1. α-cristobalite SiO2(101) surface with 4.9 single silanol groups per nm², band of the O-H stretch of hydrogen-bonded OH bonded to Si (the higher in wavenumber of 2 such; one mode per cell) at the reacting site after the step Hf-O-H* + GaMe3 → Hf-O-GaMe2* + CH4 (earlier: HfCl4 binds at O-H and loses Cl as HCl, then H2O replaces the grafted group's Cl with OH, releasing HCl (three times)), computational cell 1.6 nm² in area: PBEsol (remark: not checked against measurements; the product may have lower forms) IR band intensity per simulation cell (electric field along the surface normal) 240 km/mol
2. hydroxyl-terminated monoclinic HfO2(-111) with 2.3 terminal and 2.3 bridged OH per nm², band of the symmetric Ru-C stretch of CH bonded to two C and Ru (one mode per cell) at the reacting site after the step O-H* + RuCp2 → O-Ru(C5H5)* + CpH, computational cell 1.3 nm² in area: PBEsol (remark: not checked against measurements; the product may have lower forms) IR band intensity per simulation cell (electric field along the surface normal) 2.5 km/mol
3. amorphous InGaZnO4 slab bearing 6.9 OH per square nanometer of surface, band of the Si-H stretch of SiH2 bonded to two O (the higher in wavenumber of 2 such; one mode per cell) at the reacting site after the step O-H* + O-SiH3* → (O)2SiH2* + H2 (earlier: SiH3(NiPr2) binds at O-H and loses NiPr2 as HNiPr2), computational cell 1.2 nm² in area: rev-vdW-DF2 (remark: not checked against measurements; one small patch, and a learned potential made the glass; the product may have lower forms) IR band intensity per simulation cell (electric field along the surface normal) 96 km/mol
4. hydroxylated α-Al2O3(0001), with 15.3 bridging OH per nm², band of the symmetric Si-C stretch of CH3 bonded to Si (one mode per cell) at the reacting site after the step O-H* + SiMe2(NMe2)2 → O-SiMe2(NMe2)* + HNMe2, 1.4 nm² cell: rev-vdW-DF2 (remark: not checked against measurements; the product may have lower forms) IR band intensity per simulation cell (electric field along the surface normal) 0.0 km/mol
5. β-Si3N4(0001) with 6.0 NH2 and 6.0 NH per nm², band of the rock of NH2 bonded to Si (the 2nd highest in wavenumber of 3 such; one mode per cell) at the reacting site before the step N-H* + N-Hf(NH2)3* → (N)2Hf(NH2)2* + NH3 (earlier: HfCl4 binds at N-H and loses Cl as HCl, then NH3 replaces the grafted group's Cl with NH2, releasing HCl (three times)), 1.5 nm² cell: r2SCAN+rVV10 (remark: not checked against measurements) IR band intensity per simulation cell (electric field along the surface normal) 7.0 km/mol
6. otherwise H-covered Si(111), band of the bend of SiH bonded to three Si (2 modes per cell) at the reacting site after the step BH3(g) → BH2* + H* (at two neighbouring top atoms (bare Si and bare Si)), 1.2 nm² cell: rev-vdW-DF2 (remark: not checked against measurements; the product may have lower forms) IR band intensity per simulation cell (electric field along the surface normal) 0.0 km/mol